Computed values

amorphous oxide with a metal composition of In:Ga:Zn = 5:1:3, Ga atom (bonded to 4 O at 1.84 to 1.87 Å), defect-free, melt-quenched sample 4
functional: HSE06 on r2SCAN geometries
remark: such values missed their lab check; a learned potential made the glass
quadrupole coupling C_Q of ⁷¹Ga: -11.1 MHz

amorphous In-Ga oxide (In:Ga = 1:1), Ga atom (neighbours O at 1.85, 1.87 and 1.88 Å; H at 1.54 Å; nearest metal Ga at 3.00 Å; 1.54 Å from the defect) at an O vacancy holding one H (charge -1; as H on metal; the missing O was bonded to 2 In and 1 Ga; nearest metals In at 1.8 Å, In at 2.1 Å, Ga at 2.1 Å, In at 3.7 Å and Ga at 3.7 Å)
functional: LAK on r2SCAN geometries
remark: such values missed their lab check; a learned potential made the glass; metals trap two of the electrons, and in HSE06 such forms are almost never as stable as charge +1
quadrupole coupling C_Q of ⁷¹Ga: -23.7 MHz
field-gradient asymmetry η: 0.64

amorphous In-Ga-Zn oxide (In:Ga:Zn = 3:1:1), Ga atom (neighbours O at 1.84, 1.88 and 1.89 Å; H at 1.59 Å; nearest metal Ga at 2.88 Å; 1.59 Å from the defect) at an O vacancy holding one H (charge -1; as H on metal; the missing O was bonded to 2 In and 1 Ga; nearest metals Ga at 1.9 Å, In at 2.2 Å, In at 2.5 Å, In at 3.5 Å and In at 3.7 Å)
functional: HSE06 on r2SCAN geometries
remark: such values missed their lab check; a learned potential made the glass; it may ionize in a larger cell; metals trap two of the electrons, and in HSE06 such forms are almost never as stable as charge +1
quadrupole coupling C_Q of ⁷¹Ga: 17.2 MHz
field-gradient asymmetry η: 0.77

amorphous InGaZnO4 of low density (4.75 g/cm³), Ga atom (with a share of the trapped electrons; neighbours O at 1.84, 1.84 and 1.95 Å; nearest metal In at 2.68 Å; 1.63 Å from the defect) at an O vacancy (charge 0; the missing O was bonded to 1 In and 2 Ga; nearest metals In at 1.6 Å, Ga at 1.6 Å, Ga at 2.5 Å, Ga at 3.3 Å and Ga at 3.6 Å)
functional: LAK on r2SCAN geometries
remark: such values missed their lab check; a learned potential made the glass; includes a lasting rearrangement of the glass
quadrupole coupling C_Q of ⁷¹Ga: 16.4 MHz
field-gradient asymmetry η: 0.20

a-GaZnO (Ga:Zn = 1:1), Ga atom (bonded to 4 O; 2.70 Å from the defect) at an O vacancy (charge +2; the missing O was bonded to 2 Ga and 1 Zn; nearest metals Zn at 2.7 Å, Ga at 2.7 Å, Ga at 3.1 Å, Zn at 3.7 Å and Ga at 3.8 Å)
functional: r²SCAN
remark: such values missed their lab check; a learned potential made the glass; the sign means little, as η is near 1
quadrupole coupling C_Q of ⁷¹Ga: 21.4 MHz
field-gradient asymmetry η: 0.96

amorphous oxide with a metal composition of In:Ga:Zn = 3:1:2, Ga atom (bonded to 4 O; 3.56 Å from the defect) at an O vacancy (charge 0; the missing O was bonded to 3 In; nearest metals In at 1.8 Å, In at 1.8 Å, In at 2.1 Å, Ga at 3.6 Å and Zn at 3.7 Å)
functional: HSE06 on r2SCAN geometries
remark: such values missed their lab check; a learned potential made the glass
quadrupole coupling C_Q of ⁷¹Ga: -11.1 MHz

amorphous oxide with a metal composition of In:Ga:Zn = 3:2:1, Ga atom (bonded to 4 O; 2.63 Å from the defect) at interstitial H (charge +1; as a hydroxyl; nearest metals In at 2.4 Å, In at 2.6 Å, Ga at 2.6 Å, Ga at 2.6 Å and Zn at 2.7 Å)
functional: LAK on r2SCAN geometries
remark: such values missed their lab check; a learned potential made the glass
quadrupole coupling C_Q of ⁷¹Ga: -16.3 MHz

amorphous oxide with a metal composition of In:Ga:Zn = 1:2:1, Ga atom (bonded to 5 O; 3.75 Å from the defect) at an O vacancy holding one H (charge -1; as H on metal; the missing O was bonded to 1 In, 1 Ga and 1 Zn; nearest metals Ga at 1.7 Å, In at 2.1 Å, Zn at 2.5 Å, Ga at 2.9 Å and Ga at 3.1 Å)
functional: HSE06 on r2SCAN geometries
remark: such values missed their lab check; a learned potential made the glass; it may ionize in a larger cell; metals trap two of the electrons, and in HSE06 such forms are almost never as stable as charge +1
quadrupole coupling C_Q of ⁷¹Ga: 7.0 MHz

amorphous Ga-Zn oxide (Ga:Zn = 2:1), Ga atom (bonded to 4 O; 3.37 Å from the defect) at an O vacancy holding one H (charge +1; as H on metal; the missing O was bonded to 2 Ga and 1 Zn; nearest metals Ga at 1.8 Å, Zn at 2.2 Å, Ga at 2.8 Å, Ga at 3.1 Å and Ga at 3.3 Å)
functional: HSE06 on r2SCAN geometries
remark: such values missed their lab check; a learned potential made the glass
quadrupole coupling C_Q of ⁷¹Ga: -13.7 MHz

am-Ga₂O₃, Ga atom (bonded to 6 O at 1.90 to 2.20 Å), defect-free, melt-quenched sample 4
functional: HSE06 on r2SCAN geometries
remark: such values missed their lab check; a learned potential made the glass
quadrupole coupling C_Q of ⁷¹Ga: -18.9 MHz

amorphous In-Ga-Zn oxide (In:Ga:Zn = 4:2:3), Ga atom (bonded to 5 O; 4.00 Å from the defect) at interstitial H (charge -1; as a hydroxyl; nearest metals Zn at 2.3 Å, Ga at 2.3 Å, Zn at 2.6 Å, Zn at 2.7 Å and In at 2.7 Å)
functional: HSE06 on r2SCAN geometries
remark: such values missed their lab check; a learned potential made the glass; metals trap two of the electrons, and in HSE06 such forms are almost never as stable as charge +1
quadrupole coupling C_Q of ⁷¹Ga: 15.9 MHz

amorphous oxide with a metal composition of In:Ga:Zn = 2:2:1, Ga atom (bonded to 5 O; 3.96 Å from the defect) at interstitial H (charge -1; as H on metal; nearest metals Ga at 1.8 Å, Zn at 1.9 Å, In at 2.0 Å, Ga at 3.3 Å and Zn at 3.7 Å)
functional: r²SCAN
remark: such values missed their lab check; a learned potential made the glass; usually not the lowest form at this charge
quadrupole coupling C_Q of ⁷¹Ga: 15.7 MHz
field-gradient asymmetry η: 0.76

a-InGaO (In:Ga = 3:1), Ga atom (with a share of the trapped electrons; neighbours O at 1.84, 1.87 and 1.89 Å; nearest metal In at 2.83 Å; 1.77 Å from the defect) at an O vacancy (charge 0; the missing O was bonded to 2 In and 2 Ga; nearest metals Ga at 1.8 Å, In at 1.9 Å, Ga at 2.2 Å, In at 2.7 Å and Ga at 3.3 Å)
functional: HSE06 on r2SCAN geometries
remark: such values missed their lab check; a learned potential made the glass; it may ionize in a larger cell
quadrupole coupling C_Q of ⁷¹Ga: -10.6 MHz
field-gradient asymmetry η: 0.84

a-InGaO (In:Ga = 1:2), Ga atom (bonded to 5 O; 3.48 Å from the defect) at an O vacancy holding two H (charge +2; as one H on metal and a hydroxyl; the missing O was bonded to 1 In and 2 Ga; nearest metals Ga at 1.8 Å, In at 2.1 Å, Ga at 2.2 Å, In at 3.3 Å and Ga at 3.6 Å)
functional: LAK on r2SCAN geometries
remark: such values missed their lab check; a learned potential made the glass; the structure isn't a minimum in HSE06
quadrupole coupling C_Q of ⁷¹Ga: -10.5 MHz

amorphous oxide with a metal composition of In:Ga:Zn = 10:1:1, Ga atom (bonded to 5 O; 3.70 Å from the defect) at interstitial H (charge -1; as a hydroxyl; nearest metals In at 2.6 Å, In at 2.7 Å, In at 2.7 Å, In at 2.8 Å and In at 2.9 Å)
functional: HSE06 on r2SCAN geometries
remark: such values missed their lab check; a learned potential made the glass; it may ionize in a larger cell; metals trap two of the electrons, and in HSE06 such forms are almost never as stable as charge +1
quadrupole coupling C_Q of ⁷¹Ga: 15.5 MHz

amorphous oxide with a metal composition of In:Ga:Zn = 1:3:2, Ga atom (neighbours O at 1.82, 1.86 and 1.93 Å; H at 1.55 Å; nearest metal Ga at 3.20 Å; 1.55 Å from the defect) at an O vacancy holding one H (charge -1; as H on metal; the missing O was bonded to 2 Ga and 1 Zn; nearest metals Zn at 1.2 Å, Ga at 1.8 Å, Ga at 2.2 Å, Zn at 3.1 Å and Zn at 3.6 Å)
functional: LAK on r2SCAN geometries
remark: such values missed their lab check; a learned potential made the glass; metals trap two of the electrons, and in HSE06 such forms are almost never as stable as charge +1; includes a lasting rearrangement of the glass; the sign means little, as η is near 1
quadrupole coupling C_Q of ⁷¹Ga: -28.5 MHz
field-gradient asymmetry η: 0.90

amorphous oxide with a metal composition of In:Ga:Zn = 1:1:2, Ga atom (bonded to 4 O at 1.84 to 1.88 Å), defect-free, melt-quenched sample 6
functional: HSE06 on r2SCAN geometries
remark: such values missed their lab check; a learned potential made the glass; the sign means little, as η is near 1
quadrupole coupling C_Q of ⁷¹Ga: -11.1 MHz

amorphous oxide with a metal composition of In:Ga:Zn = 1:4:1, Ga atom (bonded to 4 O at 1.83 to 1.92 Å), defect-free, melt-quenched sample 2
functional: r²SCAN
remark: such values missed their lab check; a learned potential made the glass; the sign means little, as η is near 1
quadrupole coupling C_Q of ⁷¹Ga: -20.4 MHz
field-gradient asymmetry η: 0.94

amorphous oxide with a metal composition of In:Ga:Zn = 1:3:6, Ga atom (bonded to 4 O at 1.83 to 1.90 Å), defect-free, melt-quenched sample 4
functional: LAK on r2SCAN geometries
remark: such values missed their lab check; a learned potential made the glass
quadrupole coupling C_Q of ⁷¹Ga: 17.6 MHz

a-InGaO (In:Ga = 1:5), Ga atom (bonded to 4 O; 3.60 Å from the defect) at an O vacancy (charge 0; the missing O was bonded to 3 Ga; nearest metals Ga at 1.4 Å, Ga at 1.5 Å, Ga at 2.3 Å, Ga at 2.7 Å and Ga at 3.4 Å)
functional: LAK on r2SCAN geometries
remark: such values missed their lab check; a learned potential made the glass; includes a lasting rearrangement of the glass
quadrupole coupling C_Q of ⁷¹Ga: -15.2 MHz

amorphous In-Ga-Zn oxide (In:Ga:Zn = 2:1:1), Ga atom (bonded to 5 O at 1.85 to 2.28 Å), defect-free, quenched sample 4
functional: LAK on r2SCAN geometries
remark: such values missed their lab check; a learned potential made the glass
quadrupole coupling C_Q of ⁷¹Ga: 24.1 MHz